Calculated properties

rev-vdW-DF2 gives the reaction RuO(Cp)* → RuO* + (Cp)* on Ru(0001) (remark: this method puts whole depositions too far uphill) a ΔE_r (each adsorbed species calculated separately) of -0.20 eV.